Mg2RhAlIn2 (space group C2/m) | PET-MAD-S 1.6 (machine-learned potential) (remark: doubtful: the cell and its end members may not have kept one structure) | ΔE_mix vs. R-3m Mg2RhAl3 and R-3m Mg2RhIn3 15.89 meV atom⁻¹